Simulation summary

TiAl(001) [P4/mmm]/Y2O3(110) [Ia-3] interface by r2SCAN+rVV10 => shortest interfacial contact distance 1.88 Å, potential step due to the interface dipole 3.19 eV